Simulation summary

Task: estimate the r2SCAN+SOC + Boltzmann transport result for intermetallic Zr2Al [I4/mcm] (remark: the same calculation in r2SCAN missed its lab check; the mean free path is too short for Boltzmann transport to be reliable).
Answer: ρph along the a axis at 673 K 125 μΩ·cm, ρc(673 K), phonon-limited 80.2 μΩ·cm and direction-averaged phonon-limited resistivity at 673 K 105 μΩ·cm

Q: What does PBEsol + Boltzmann transport give for MoIr3 [P63/mmc] (remark: the same calculation in r2SCAN missed its lab check)?
A: The ρph along the a axis at 673 K is 32.5 μΩ·cm, the ρc(673 K), phonon-limited is 31.3 μΩ·cm and the direction-averaged phonon-limited resistivity at 673 K is 32.1 μΩ·cm.

Q: What does PBEsol + Boltzmann transport give for hexagonal TaSi2 (remark: the same calculation in r2SCAN missed its lab check)?
A: The ρph along the a axis at 673 K is 100 μΩ·cm, the ρc(673 K), phonon-limited is 56.8 μΩ·cm and the direction-averaged phonon-limited resistivity at 673 K is 79.8 μΩ·cm.

Q: What does RPBE + Boltzmann transport give for intermetallic Al2Ti [Cmmm] (with the a axis shorter than b) (remark: the same calculation in r2SCAN missed its lab check)?
A: The ρph along the a axis at 673 K is 36.9 μΩ·cm, the electron-phonon resistivity at 673 K along [010] is 52.4 μΩ·cm, the ρc(673 K), phonon-limited is 62.1 μΩ·cm and the direction-averaged phonon-limited resistivity at 673 K is 48.1 μΩ·cm.

Task: estimate the r2SCAN+SOC + Boltzmann transport result for WRh3 [P63/mmc] (remark: the same calculation in r2SCAN missed its lab check).
Answer: ρph along the a axis at 673 K 54.9 μΩ·cm, ρc(673 K), phonon-limited 46.3 μΩ·cm and direction-averaged phonon-limited resistivity at 673 K 51.7 μΩ·cm

Task: estimate the PBEsol + Boltzmann transport result for tetragonal Mo5Si3 [I4/mcm] (remark: the same calculation in r2SCAN missed its lab check; the mean free path is too short for Boltzmann transport to be reliable).
Answer: ρph along the a axis at 673 K 101 μΩ·cm, ρc(673 K), phonon-limited 114 μΩ·cm and direction-averaged phonon-limited resistivity at 673 K 105 μΩ·cm

Q: What does r2SCAN+SOC + Boltzmann transport give for ThCr2Si2-type YIr2Si2 (remark: the same calculation in r2SCAN missed its lab check)?
A: The ρph along the a axis at 673 K is 56.4 μΩ·cm, the ρc(673 K), phonon-limited is 25.9 μΩ·cm and the direction-averaged phonon-limited resistivity at 673 K is 40.5 μΩ·cm.

Task: estimate the r2SCAN + Boltzmann transport result for Ni3Sn [P63/mmc] (remark: this method missed its lab check).
Answer: ρph along the a axis at 673 K 39.9 μΩ·cm, ρc(673 K), phonon-limited 16.0 μΩ·cm and direction-averaged phonon-limited resistivity at 673 K 26.6 μΩ·cm